First-principles data

crystal  symmetry  case  expt.  method  remark  result
CuAl3  Pm-3m  -  -  PBEsol  -  average DOS within approximately ±0.2 eV of the Fermi level 0.362 states/eV per atom; average band velocity magnitude at EF 12.16 10⁵ m/s
TiNbN2  P4/mmm  +0.5% uniaxial strain along [001]  -  rev-vdW-DF2  -  average DOS within approximately ±0.2 eV of the Fermi level 0.452 states/eV per atom; average band velocity magnitude at EF 8.080 10⁵ m/s; ΔE vs. the undeformed cell 0.598 meV/atom; uniaxial stress σ (positive in tension) 3.091 GPa
AgRu3Si2  P6/mmm  -  -  PW91  doubtful  average DOS within approximately ±0.2 eV of the Fermi level 1.029 states/eV per atom
SrCaTa2O6  I-42m, No. 121  -  -  r2SCAN  -  average DOS within approximately ±0.2 eV of the Fermi level 0.261 states/eV per atom
ordered Ta0.5Nb0.5S2  P-6m2, No. 187  +2.4% biaxial strain in the (0001) plane, other dimensions held  -  LDA  -  average DOS within approximately ±0.2 eV of the Fermi level 0.932 states/eV per atom
HfTiMo2CN3  P3m1, No. 156  +3.6% uniaxial strain along [1-100], other dimensions held  -  PBE  -  average DOS within approximately ±0.2 eV of the Fermi level 0.699 states/eV per atom; ΔE vs. the undeformed cell 17.36 meV/atom; uniaxial stress σ (positive in tension) 14.53 GPa
Pb2TiMnO6  P4/mmm, No. 123  -  -  r2SCAN  -  average DOS within approximately ±0.2 eV of the Fermi level 0.138 states/eV per atom; near-EF spin polarization 69.60 %; largest local magnetic moment (spin contribution) 2.886 μ_B
bismuth antimonide  Fm-3m, No. 225  -  -  PBEsol  doubtful  average DOS within approximately ±0.2 eV of the Fermi level 0.186 states/eV per atom; average band velocity magnitude at EF 6.879 10⁵ m/s
V3Ir  Pm-3n  on the lattice of Ti3Ir  -  LDA  doubtful  average DOS within approximately ±0.2 eV of the Fermi level 0.729 states/eV per atom
InAlTe3  Cm, No. 8  -  -  vdW-DF-cx  -  average DOS within approximately ±0.2 eV of the Fermi level 0.272 states/eV per atom
PdFe  P-6m2, No. 187  on the lattice of CoFe  unstrained PdFe (CuAuI type, P4/mmm): ordered moment = 2.85 μB (for Fe)  LAK  -  average DOS within approximately ±0.2 eV of the Fermi level 0.454 states/eV per atom; average band velocity magnitude at EF 5.393 10⁵ m/s; near-EF spin polarization -62.28 %; largest local magnetic moment (spin contribution) 2.770 μ_B
InAu2PbSn2  R3m, No. 160  -  -  LDA  -  average DOS within approximately ±0.2 eV of the Fermi level 0.351 states/eV per atom